At the DD-PBE0 on HSE06 geometries level, the (H_i–Fe_i) defect complex in diamond cubic silicon [Fd-3m] (charge 0, spin 3/2, about Cs symmetry, nucleus: Si with 4 Si at 2.34 to 2.35 Å, 4.83 Å from the atom with the most spin) (remark: the isotropic part lacks core polarization) shows a Si-29 contact hyperfine constant of -11.1 MHz and an A_dip(²⁹Si) (A∥ = A_iso + 2A_dip) of -1.87 MHz.

At the CCSD(T)//ωB97X-D3(BJ) level, the gas-phase dissociative ionization e⁻ + P(tBu) → P⁺ + tBu + 2 e⁻ (remark: not checked against measurements) shows a thermochemical threshold E_th(0 K) of 12.86 eV.

According to PBEsol ΔSCF on HSE06 geometries, a Si atom (bonded to 1 O at 1.68 Å and 3 Si at 2.34 to 2.40 Å; 2.0 Å from the defect's centre; 2.7 Å into the Si from the interface) at a regular Si-Si bond with added Cl (charge +1; 1.5 Å into the Si from the interface) in a stack of (001)Si/SiO2 structure (model no. 2) (remark: atoms' shifts narrowly missed their lab check; one small model of the interface; the named bond stays whole, and another breaks; the frozen core made Si's shifts 12% too large in test molecules) has a Si 2p BE shift (zero at the mean line inside defect-free Si) of 1.34 eV, an initial-state term of the Si 2p XPS chemical shift, measured from the mean peak position within the Si layer of the defect-free model of 1.15 eV and a final-state shift ΔE_FS(Si 2p) from the mean line inside defect-free Si of 0.19 eV.

At the LDA on r2SCAN+rVV10 geometries level, a 180° wall with an (110) wall plane in the polar o-phase (Pca2_1) of Hf0.75Zr0.25O2 (with the tetragonal pattern kept and the polar layers in register, cations ordered with one Zr in each 12-atom cell) (remark: not checked against measurements; the cell's two walls differ) shows a domain wall energy density of 363.8 mJ/m² and an energy barrier for collective wall migration by one step (O remains in its cation tetrahedron) of 75.8 mJ/m².

At the ωB97X-D3(BJ) level, gas-phase abstraction from SiH(CH3)3 by OH to form SiH(CH2)(CH3)2 and H2O shows a reaction entropy change ΔS at 298 K and a pressure of 1 bar of 23.5 J/(mol K) and a zero-point energy correction to the reaction enthalpy of -2.8 kJ mol⁻¹.

According to DFT-r2SCAN, the extrinsic stacking fault on (0001) in AlN (aluminum nitride) [P6_3mc] has a dilatation normal to the fault plane of 0.105 Å and a −eΔφ across the fault, going toward the cation face (φ = electrostatic potential) of -0.863 eV.

At the DFT-r2SCAN level, an In atom (bonded to 6 O; 3.34 Å from the defect) at an O vacancy holding one H (charge +1; as H on metal; the missing O was bonded to 1 In, 1 Ga and 2 Zn; nearest metals Zn at 1.9 Å, Ga at 1.9 Å, In at 2.2 Å, Zn at 2.4 Å and In at 3.4 Å) in amorphous In-Ga-Zn-O (In:Ga:Zn = 1:1:2) (remark: such values missed their lab check, which had only other elements; a learned potential made the glass; the sign means little, as η is near 1) shows a ¹¹⁵In NQCC (C_Q) of 354 MHz and an electric field gradient asymmetry parameter of 0.92.

According to DFT-r2SCAN, P21/c ZrO2 co-doped with 12.5% Al on the cation sublattice and 6.25% F on the anion sublattice (zero pressure, one Zr28Al4O60F4 SQS) (remark: not checked against measurements) has a mean high-frequency relative permittivity of 4.54.